First-principles data

wurtzite InAs(11-20) surface, 6.5 Å thick layer | PBE | electron affinity 4.14 eV; vs experimental value: InAs (F-43m): electron affinity = 4.9 eV (300 K)
diamond cubic Sn(1 1 1) surface, slab thickness 11.3 Å, H-passivated | PBEsol | electron affinity 4.50 eV
Li2BaSi (Pmmn), (100) surface, 9.3 Å film | PW91 | electron affinity 2.00 eV
ordered BiBr0.5Cl2.5, sheet | optB88-vdW (remark: doubtful) | electron affinity 4.62 eV
LiOH, neutral lithium-site vacancy in a sheet, cell size N_atoms = 24 | PBE+D3(BJ) | electron affinity 4.58 eV
BiS2(0 0 1) surface (C2/m, No. 12), 13.2 Å thick layer | PBE0@PBE | electron affinity 3.24 eV
tolbachite (CuCl2) (C2/m), sheet, 3 layers | PBE0 | electron affinity 5.21 eV
ordered W0.75Mo0.25S2 (Cm, No. 8), sheet, 2 monolayers | LDA (remark: doubtful) | electron affinity 4.27 eV